GdB2C2 (#127); PBE+U; mean atomic volume: 10.6 A^3/atom
FeRu (P4/mmm); r²SCAN+rVV10 (remark: doubtful); formation enthalpy: 0.47 eV per atom
CoMn6LaO12 (#12); PBE+U; mean atomic volume: 10.8 A^3/atom
Ge4Si3 (#160), -3.6% (0001) biaxial strain; GFN1-xTB (tight binding); calculated energy band gap: 0.00 eV